formula  case  theory  remark  result
the reaction Mo(N(CH3)2)2* → Mo(CH3NCH2)(N(CH3)2)* + H* on Mo/Si-terminated tetragonal MoSi2(110)  -  rev-vdW-DF2  this method puts whole depositions too far uphill  reaction energy (each species adsorbed separately) 0.01 eV
otherwise H-saturated 3C-SiC(001)-2×1 slab  reaction SiH3* + H* → SiH2* + H2(g) (elimination from an adsorbed fragment; the group's H leaves with the other site's H) at the two atoms of one dimer (Si-SiH3 and Si-H), cell cross-section 1.52 nm² parallel to the surface  HSE06-D3(BJ)//r2SCAN+rVV10  not checked against measurements  reaction energy (to the separated products, at the best site found) 1.98 eV
reaction Ni(tmeda)Cl2* + Al(N(CH3)2)2* → Ni(tmeda)Cl* + Al(N(CH3)2)2Cl* on Al-terminated Ni2Al3(10-11)  tmeda: tetramethylethylenediamine  optB88-vdW//rev-vdW-DF2  this method puts whole depositions too far uphill  reaction energy (each species adsorbed separately) -1.03 eV
the reaction Al(N(CH3)2)2* → Al(N(CH3)2)* + N(CH3)2* on Al/Rh-terminated RhAl(110) precovered with 11.9 Al per nm²  1.01 nm² cell  r2SCAN+rVV10//rev-vdW-DF2  this method puts whole depositions too far uphill  reaction energy (each species adsorbed separately) -0.41 eV
reaction Al(Me-amd)Cl* → AlCl* + Me-amd* on Al-terminated NiAl(100)  Me-amd: N,N'-dimethylacetamidinate  rev-vdW-DF2  this method puts whole depositions too far uphill  reaction energy (each species adsorbed separately) -0.06 eV
the reaction HCHO* → HCO* + H* on Mo(110) precovered with 12.5 CO per nm²  1.12 nm² cell  optB88-vdW//rev-vdW-DF2  not checked against measurements  reaction energy (each species adsorbed separately) -0.09 eV
hydroxylated (0001) slab of hexagonal La2O3 bearing 10.0 OH per square nanometer of surface  reaction O-H* + O-Ta(NtBu)(NEt2)2* → (O)2Ta(NtBu)(NEt2)* + HNEt2 (later ligand exchange; following O-H* + Ta(NtBu)(NEt2)3 → O-Ta(NtBu)(NEt2)2* + HNEt2; the grafted Ta is bonded to one O and one OH of the surface), cell cross-section 1.20 nm² parallel to the surface  RPBE//r2SCAN+rVV10  not checked against measurements; may be largely strain; other bonds change too  reaction energy (to the separated products) -0.17 eV; reaction energy (to the adsorbed products, before desorption) 0.47 eV; desorption energy of the gaseous product -0.64 eV
the reaction EtCpH* → (EtCp)* + H* on Ir(100)  EtCpH: 1-ethylcyclopentadiene  rev-vdW-DF2  not checked against measurements  reaction energy (each species adsorbed separately) -0.72 eV
Hf(NH2)Br* → HfBr* + NH2* on Hf/N-terminated HfN(100)  -  RPBE//rev-vdW-DF2  this method puts whole depositions too far uphill  reaction energy (each species adsorbed separately) 1.38 eV
CH3N(CH3)CH2CHN(CH3)CH3* → CH3N(CH3)CH2CH* + N(CH3)2* on Co/Si-terminated CoSi2(110)  -  RPBE//rev-vdW-DF2  not checked against measurements  reaction energy (each species adsorbed separately) -0.96 eV
*SiH4 → *SiH3 + *H on the Si/Ti-terminated Ti5Si3(0001) facet  -  optB88-vdW//rev-vdW-DF2  not checked against measurements; the program warned about an electronic state  reaction energy (each species adsorbed separately) -1.04 eV
reaction Si2H6* → 2 SiH3* on Si-terminated tetragonal WSi2(112) precovered with 4.0 N(CH3)2 per nm²  1.24 nm² of surface per periodic cell  rev-vdW-DF2  not checked against measurements  reaction energy (each species adsorbed separately) -0.61 eV
CH2CH* → CH2* + CH* on Rh(100)  -  r2SCAN+rVV10//rev-vdW-DF2  not checked against measurements  reaction energy (each species adsorbed separately) -0.52 eV
ZrO2(001) (monoclinic phase, bare surface)  etch step *OH + *OH → *O + H2O(g) (H2O forming from OH and a neighbouring OH; once the site has reacted with 2 HBr), simulation cell with a 1.07 nm² cross-section parallel to the surface  ωB97M-V//r2SCAN+rVV10  not checked against measurements; the initial surface may have a lower form; the product is barely a minimum; the surface is metastable, as it has a lower form  reaction energy (to the adsorbed products, before desorption) 0.25 eV
pristine (010) facet of β-phase Ga2O3  etch step HBr(g) → Br (on 2 Ga) + H (on 1 O) (HBr splitting its H-Br bond, starting over Ga and O), computational cell spanning 1.37 nm² in the surface plane  rev-vdW-DF2//r2SCAN+rVV10  not checked against measurements; the surface is metastable, as it has a lower form  reaction energy (from the separated reactants to the product) -2.54 eV; energy of the same dissociation (from the separated reactants to its lowest product found, which may be bonded otherwise than in the equation) -2.63 eV
Ti(C6H6)2* dissociation to Ti(C6H6)* and C6H6* on the silicon-terminated (021) surface of C49-phase TiSi2 (a < c < b setting)  -  optB88-vdW//rev-vdW-DF2  this method puts whole depositions too far uphill  reaction energy (each species adsorbed separately) -2.12 eV
fluorinated m-HfO2(-111), F areal density 18.3 × 10¹⁴ cm⁻²  ligand transfer F* + Al(CH3)3 → CH3* + AlF(CH3)2, which hands CH3 to a top Hf atom (originally bonded to 5 F and 3 O; already with 1 CH3 in place of as many F), simulation cell with a 1.31 nm² cross-section parallel to the surface  rev-vdW-DF2//r2SCAN+rVV10  not checked against measurements; a surface atom is also pulled from its site; the starting surface has a lower form; the surface is metastable, as it has a lower form  reaction energy (from the separated reactants to the adsorbed products, before desorption) -1.44 eV
reaction Ru(cyclo[CH2CHCHCHCHCH])* → Ru* + cyclo[CH2CHCHCHCHCH]* on Ru/Si-terminated CsCl-type RuSi(110) precovered with 14.4 Si per nm²  0.97 nm² of surface per periodic cell  RPBE//rev-vdW-DF2  this method puts whole depositions too far uphill  reaction energy (each species adsorbed separately) 0.35 eV
the reaction Ru(acac)2(CO)2* → Ru(acac)2(CO)* + CO* on Ru(10-11)  acac: acetylacetonate  r2SCAN+rVV10//rev-vdW-DF2  this method puts whole depositions too far uphill  reaction energy (each species adsorbed separately) -0.94 eV
fluorinated α-Al2O3(0001), with 15.3 F per nm²  ligand transfer F* + TiCl4 → Cl* + TiFCl3, which hands Cl to a top Al atom (originally bonded to 3 O and 3 F; already with 2 Cl in place of as many F), 1.37 nm² cell  RPBE//r2SCAN+rVV10  not checked against measurements; a state may be metastable  reaction energy (from the separated reactants to the separated products, in the surface's lowest form found) 1.34 eV
the reaction CH2CHCH* + O* → CH2CHC* + OH* on Pt(111)  -  optB88-vdW//rev-vdW-DF2  not checked against measurements  reaction energy (each species adsorbed separately) -0.04 eV
reaction Al(Me-amd)I2* → AlI2* + Me-amd* on Al/Cu-terminated θ-CuAl2(101)  Me-amd: N,N'-dimethylacetamidinate  RPBE//rev-vdW-DF2  this method puts whole depositions too far uphill  reaction energy (each species adsorbed separately) 0.13 eV
clean (110) face of GeO2 in the tetragonal rutile structure  etch step *GeBr + HBr(g) → *GeBr-Br + H (on 1 O) (HBr splitting its H-Br bond; once the site has reacted with 1 HBr), computational cell spanning 1.07 nm² in the surface plane  rev-vdW-DF2//r2SCAN+rVV10  not checked against measurements; other bonds change too; sensitive to the slab's thickness  reaction energy (from the separated reactants to the product) -1.31 eV
otherwise unpassivated InSb(110) surface  reaction CH3* + H* → CH4(g) (recombinative desorption) at two top atoms that face each other across a trough (In-CH3 and Sb-H), cell cross-section 1.80 nm² parallel to the surface  rev-vdW-DF2//r2SCAN+rVV10  not checked against measurements  reaction energy (to the separated products) -1.08 eV; reaction energy (to the adsorbed products, before desorption) -1.22 eV; desorption energy of the gaseous product 0.14 eV